niobium manganese cobalt antimonide (Nb2MnCoSb2) in R3m, no. 160, [11-20] axis strained uniaxially by +1.5%
functional: GGA-PBE
strain averaged over the two transverse directions: -0.439 %

In8Te2Se3S3 in P3m1, no. 156, [1-100] axis strained uniaxially by +0.8%
functional: PBE+D3(BJ)
strain averaged over the two transverse directions: -0.215 %

titanium molybdenum telluride (TiMoTe4) in P-6m2, no. 187, [1-100] axis strained uniaxially by +2%
functional: rev-vdW-DF2
strain averaged over the two transverse directions: -0.515 %

lanthanum silver oxide (LaAgO2) in R-3m, no. 166, [0001] axis strained uniaxially by +1%
functional: GGA-PBEsol
strain averaged over the two transverse directions: -0.326 %

InGaScAlO6 in R3, no. 146, [0001] axis strained uniaxially by +3%
functional: GGA-PBE
strain averaged over the two transverse directions: -0.667 %

SnSiGe2 in P3m1, no. 156, [11-20] axis strained uniaxially by +1.2%
functional: GGA-PBE
strain averaged over the two transverse directions: -0.238 %

InBP2 in P3m1, +1% uniaxial strain along [0001]
functional: r2SCAN meta-GGA
strain averaged over the two transverse directions: -0.232 %

aluminum indium gallium oxide (Al2InGaO6) in P-3m1, no. 164, [0001] axis strained uniaxially by +1.5%
functional: DFT-LDA
strain averaged over the two transverse directions: -0.367 %

cadmium mercury beryllium sulfide (CdHgBe2S4) in P3m1, no. 156, [0001] axis strained uniaxially by +1.5%
functional: GGA-PBEsol
strain averaged over the two transverse directions: -0.528 %

Mg3Zn2O5 in R-3m, +3% uniaxial strain along [0001]
functional: GGA-PBEsol
strain averaged over the two transverse directions: -0.600 %

BiSbTe3 in R-3m, -1.5% uniaxial strain along [1-100]
functional: PBE+D3(BJ)
strain averaged over the two transverse directions: 0.503 %

Ir-Cu compound IrCu in P-6m2, no. 187, [1-100] axis strained uniaxially by -0.75%
functional: GGA-PBEsol
strain averaged over the two transverse directions: 0.243 %